First-principles data

| Formula | Symmetry | System | Theory | Result |
|---|---|---|---|---|
| S1 Se1 Te2 Zn4 | No. 8 | -0.8% uniaxial strain along [001] | Stillinger-Weber (force field) | energy difference ΔE with respect to the unstrained lattice 0.429 meV/atom; uniaxial normal stress (compression negative) -0.679 GPa |
| Cu3 Ge1 O4 | No. 7 | - | GGA-PBEsol | formation energy per atom -0.83 eV/atom |
| intermetallic IrCo3Ni | No. 44 | -1% biaxial strain in the (010) plane | GGA-PBEsol | net spin moment 0.00 Bohr magnetons per atom |
| B13C2 | R-3m | - | LAK | mean atomic volume 7.5 Å^3/atom |
| intermetallic Au3Cd | No. 139 | +2% uniaxial strain along [110] | r²SCAN | D(E) averaged from about 0.2 eV below to about 0.2 eV above E_F 0.276 states/eV per atom; Fermi velocity averaged over the Fermi surface 13.92 10⁵ m/s; energy difference ΔE with respect to the unstrained lattice 1.239 meV/atom; uniaxial normal stress (compression negative) 0.913 GPa |
| Hg8 S3 Se4 Te1 | No. 123 | - | HSEsol | calculated band gap 0.00 eV |
| intermetallic LuYTl6 | No. 123 | - | PET-OMAD-S (machine-learned potential) | elastic modulus C44 21.52 GPa; ν_VRH 0.360; polycrystalline longitudinal sound velocity 2.428 km s⁻¹; polycrystalline transverse sound velocity 1.135 km s⁻¹; Debye temperature from elastic constants 129.4 K |
| Br1 Cs1 Ge1 O6 | No. 149 | - | r²SCAN | isotropic shear modulus μ (Hill approximation) 29.73 GPa; polycrystalline Young's modulus (Hill) 77.26 GPa; elastic modulus C11 174.6 GPa; elastic modulus C12 74.46 GPa; elastic modulus C13 18.01 GPa; elastic modulus C33 77.66 GPa |